First-principles data

Within r2SCAN+rVV10, EuGa₂Te₄ in Cccm, no. 66 is found to have an elongation of the equilibrium shape of 1.51, a flatness of the equilibrium shape of 1.05, a share of the equilibrium shape on its main form of face of 40 %, a mean surface energy of the equilibrium shape of 0.427 J/m², a formation energy of a 5 nm particle of -0.739 eV per atom and a sphericity of the equilibrium shape of 0.91. Within DFT-r2SCAN, alpha-Ga2O3 in R-3c (remark: with most of the surface rearranged) is found to have an elongation of the equilibrium shape of 1, a flatness of the equilibrium shape of 1.147, a share of the equilibrium shape on its main form of face of 57 %, a mean surface energy of the equilibrium shape of 1.43 J/m², a formation energy of a 5 nm particle of -1.959 eV per atom and a sphericity of the equilibrium shape of 0.94. Ta₃Mo₄ in I4/mmm, no. 139 was studied in DFT-r2SCAN, where its elongation of the equilibrium shape equals 1, its flatness of the equilibrium shape equals 1, its mean surface energy of the equilibrium shape equals 3.08 J/m², its formation energy of a 5 nm particle equals 0.199 eV per atom and its sphericity of the equilibrium shape equals 0.96. Within DFT-r2SCAN, Y₄ScN₄ in I4/m, no. 87 is found to have an elongation of the equilibrium shape of 1, a flatness of the equilibrium shape of 1.05, a share of the equilibrium shape on its main form of face of 60 %, a mean surface energy of the equilibrium shape of 1.16 J/m², a formation energy of a 5 nm particle of -1.563 eV per atom and a sphericity of the equilibrium shape of 0.84. Within r2SCAN+rVV10, Cu₈Si in I4/mmm, no. 139 is found to have an elongation of the equilibrium shape of 1.02, a flatness of the equilibrium shape of 1, a share of the equilibrium shape on its main form of face of 51 %, a mean surface energy of the equilibrium shape of 1.856 J/m², a formation energy of a 5 nm particle of 0.133 eV per atom and a sphericity of the equilibrium shape of 0.95. HfTa₄Mo₅ in P4/mmm, no. 123 was studied in DFT-r2SCAN, where its elongation of the equilibrium shape equals 1, its flatness of the equilibrium shape equals 1.07, its mean surface energy of the equilibrium shape equals 2.75 J/m², its formation energy of a 5 nm particle equals 0.225 eV per atom and its sphericity of the equilibrium shape equals 0.95. RuB₂ in Pmmn, no. 59 was studied in DFT-r2SCAN, where its elongation of the equilibrium shape equals 1.13, its flatness of the equilibrium shape equals 1.21, its share of the equilibrium shape on its main form of face equals 39.6 %, its mean surface energy of the equilibrium shape equals 2.62 J/m², its formation energy of a 5 nm particle equals -0.122 eV per atom and its sphericity of the equilibrium shape equals 0.93. D019 Fe₃Sn in P6₃/mmc, no. 194 was studied in DFT-r2SCAN, where its elongation of the equilibrium shape equals 1.32, its flatness of the equilibrium shape equals 1, its share of the equilibrium shape on its main form of face equals 59 %, its mean surface energy of the equilibrium shape equals 1.35 J/m², its formation energy of a 5 nm particle equals 0.220 eV per atom and its sphericity of the equilibrium shape equals 0.92. Ba₃Hf₂O₇ in I4/mmm, no. 139 was studied in DFT-r2SCAN, where its elongation of the equilibrium shape equals 1, its flatness of the equilibrium shape equals 1.79, its share of the equilibrium shape on its main form of face equals 47 %, its mean surface energy of the equilibrium shape equals 0.89 J/m², its formation energy of a 5 nm particle equals -3.397 eV per atom and its sphericity of the equilibrium shape equals 0.85. Within r2SCAN+rVV10, Sr₂Pd₆Sb in C2/m, no. 12 is found to have an elongation of the equilibrium shape of 1.05, a flatness of the equilibrium shape of 1.052, a share of the equilibrium shape on its main form of face of 12 %, a mean surface energy of the equilibrium shape of 1.26 J/m², a formation energy of a 5 nm particle of -0.402 eV per atom and a sphericity of the equilibrium shape of 0.96. Within DFT-r2SCAN, BaSrO₂ in R3̄m, no. 166 is found to have an elongation of the equilibrium shape of 1.01, a flatness of the equilibrium shape of 1, a share of the equilibrium shape on its main form of face of 100 %, a mean surface energy of the equilibrium shape of 0.47 J/m², a formation energy of a 5 nm particle of -2.760 eV per atom and a sphericity of the equilibrium shape of 0.81. Within DFT-r2SCAN, V₅B₆ in Cmmm, no. 65 is found to have an elongation of the equilibrium shape of 1.08, a flatness of the equilibrium shape of 1.03, a mean surface energy of the equilibrium shape of 3.42 J/m², a formation energy of a 5 nm particle of -0.650 eV per atom and a sphericity of the equilibrium shape of 0.92. Within DFT-r2SCAN, BaCuAs2O7 in P21/c is found to have an elongation of the equilibrium shape of 1.1, a flatness of the equilibrium shape of 1.27, a share of the equilibrium shape on its main form of face of 23 %, a mean surface energy of the equilibrium shape of 0.684 J/m², a formation energy of a 5 nm particle of -1.647 eV per atom and a sphericity of the equilibrium shape of 0.92. Within DFT-r2SCAN, Ti₅CuSb₃ in P6₃/mcm, no. 193 is found to have an elongation of the equilibrium shape of 1.12, a flatness of the equilibrium shape of 1, a share of the equilibrium shape on its main form of face of 56 %, a mean surface energy of the equilibrium shape of 1.334 J/m², a formation energy of a 5 nm particle of -0.360 eV per atom and a sphericity of the equilibrium shape of 0.93. Sc₃Si in P4₂/n, no. 86 was studied in DFT-r2SCAN, where its elongation of the equilibrium shape equals 1.08, its flatness of the equilibrium shape equals 1, its share of the equilibrium shape on its main form of face equals 22 %, its mean surface energy of the equilibrium shape equals 1.384 J/m², its formation energy of a 5 nm particle equals -0.272 eV per atom and its sphericity of the equilibrium shape equals 0.96. Ba₂PaP₃ in C2/m, no. 12 was studied in DFT-r2SCAN, where its elongation of the equilibrium shape equals 1.03, its flatness of the equilibrium shape equals 1.02, its share of the equilibrium shape on its main form of face equals 66 %, its mean surface energy of the equilibrium shape equals 0.51 J/m², its formation energy of a 5 nm particle equals -1.235 eV per atom and its sphericity of the equilibrium shape equals 0.81.